First-principles data

HgHI (C2, monoclinic) / r2SCAN+rVV10 / hole density of states mass 11 m_e / effective density of valence states at 300 K 8.7e+20 per cm³ / distance to the next valence band 0.04 eV
K3Pu2SbTe6 (C2/m, monoclinic) / r2SCAN+rVV10 / volume 36 Å³ per atom
C15H20BrNO3 (P2_1, monoclinic) / r2SCAN+rVV10 / formation energy -0.2 eV per atom
LaYGa4 (I-4m2) / r²SCAN / elastic constant (C11) 128 GPa / elastic constant (C12) 54.2 GPa / elastic constant (C13) 39.9 GPa / elastic constant (C33) 182 GPa / elastic constant (C44) 56.0 GPa / elastic constant (C66) 59.5 GPa
WMo2O6 (P42/mnm) / r2SCAN+U / mean Bader basin volume (W) 8.6 Å³ / mean Bader basin volume (Mo) 12.3 Å³ / mean Bader basin volume (O) 12.3 Å³
HgCrO4 (Cmcm) / r2SCAN shifted to the HSE06 gap / calculated onset above band gap 0.40 eV / onset of direct absorption at 10 per μm 3.61 eV / direct absorption at 589 nm 0.00 per μm / efficiency of an ideal solar cell 0.5 μm thick by direct absorption 3.2 %
trirutile-type nickel antimonate / r2SCAN+U / bulk over shear modulus 1.96 / longitudinal sound speed 7.18 km/s / transverse sound speed 3.95 km/s / mean sound speed 4.41 km/s / Debye temperature 587 K / minimum lattice thermal conductivity 1.7 W/(m K)
TlPSeS2 (Immm, orthorhombic) / r²SCAN / r2SCAN gap without the coupling 1.51 eV
TlAgRuF6 (C2, monoclinic) / r²SCAN / quadrupole coupling size (Ru) 267 MHz / highest NQR line (Ru) 79.9 MHz
ZrIrPdZn (I-4m2, tetragonal) / r²SCAN / permittivity at 633 nm (ε1) 5.8 / permittivity at 633 nm (ε2) 22
Ca8Mn5Ti3O24 (P4/mmm) / r2SCAN+U / formation energy -2.8 eV per atom
C11H7ClO3 (P-1, triclinic) / r2SCAN+rVV10 / mean Bader basin volume (C) 9.1 Å³ / mean Bader basin volume (H) 6.0 Å³ / mean Bader basin volume (O) 15.7 Å³ / mean Bader basin volume (Cl) 29.7 Å³
Ba4ZnIr3O12 (R-3m) / r²SCAN / electrons per atom (filled shells, O 2p) 5.0 / band centre from the Fermi level (filled shells, O 2p) -3.85 eV
Sr2PdAuGa4 (Amm2, orthorhombic) / r²SCAN / reflectance (450 nm) 50 % / reflectance (550 nm) 45 % / reflectance (633 nm) 57 % / reflectance (650 nm) 60 %
Nb3As2 (P4/m, tetragonal) / r²SCAN / absorption of a small sphere in water (400 to 700 nm) 14 μm²/μm³ / absorption of a small sphere in water (700 to 1350 nm) 4.8 μm²/μm³
InAsSe3 (Cmc2_1, orthorhombic) / r2SCAN+rVV10 / electrons per atom (filled shells, Se 4p) 4.4 / band centre from the valence band top (filled shells, Se 4p) -2.61 eV